DFT results

1. N vacancy with added 2 H near the interface of pseudomorphic Al0.25Ga0.75N on GaN(0001), d = 1.6 Å into GaN, interface 1: Ga-polar GaN(0001)/Al0.25Ga0.75N: TASK (remark: one site in one model; a metastable level in HSE06; the passivant doesn't stay bonded at the defect; its depth differs with its charge; the same calculation in HSE06 missed its lab check) energy of the +3/+2 transition level relative to the valence-band edge of GaN 1.87 eV
2. Ga vacancy near the GaN(0001)/Al2SiO5 interface, GaN (000-1) N-face against Al2SiO5, interface 2, 4.1 Å into GaN, site bonded to 4 N: r2SCAN (remark: one site in one model; a nearby site is lower; a lower state of another sort isn't counted; the same calculation in HSE06 missed its lab check) energy of the -2/-3 transition level relative to the valence-band edge of GaN 1.81 eV
3. Ga vacancy near the GaN(1-100)/SiO2 interface, interface 2, 1.5 Å into GaN, 4×N coordination: TASK (remark: one site in one model; not converged with the cell's size; the same calculation in HSE06 missed its lab check) energy of the -2/-3 transition level relative to the valence-band edge of GaN 2.18 eV
4. an N vacancy with added F near the interface of Si3N4 on the polar faces of GaN, 1.5 Å into the amorphous Si3N4 from interface 1, the Ga face, (0001), of GaN against Si3N4: HSE06 (remark: one site in one model; the defect moves or rebonds away from this site; this method missed its lab check) energy of the +2/0 transition level relative to the valence-band edge of GaN 1.54 eV
5. Ga vacancy near the GaN(0001)/Al2O3 interface, d = 0.8 Å into GaN, interface 1: Ga-polar GaN(0001)/Al2O3: TASK (remark: one site in one model; a metastable level in HSE06; the defect moves or rebonds away from this site; includes a wider rearrangement of the stack; the same calculation in HSE06 missed its lab check) energy of the +2/+1 transition level relative to the valence-band edge of GaN 1.36 eV
6. an O vacancy near the interface of HfO2 on GaN(0001), 1.9 Å into the amorphous HfO2 from interface 2, the N face, (000-1), of GaN against HfO2, at a site bonded to 2 Hf: r2SCAN (remark: one site in one model; one charge is only metastable; a nearby site is lower; a lower state of another sort isn't counted; includes a wider rearrangement of the stack; not converged with the cell's size; a lower structure may be missing; the same calculation in HSE06 missed its lab check) energy of the +2/-1 transition level relative to the valence-band edge of GaN 2.63 eV
7. Ga vacancy near the interface of coherently strained Al0.5Ga0.5N on GaN(0001), interface 1 (Ga-polar (0001) GaN vs Al0.5Ga0.5N), 1.6 Å into Al0.5Ga0.5N, 4 N nearest neighbours: r2SCAN (remark: one site in one model; one charge is only metastable; the defect moves or rebonds away from this site; a broken-symmetry spin state; the same calculation in HSE06 missed its lab check) energy of the +2/+1 transition level relative to the valence-band edge of GaN -0.38 eV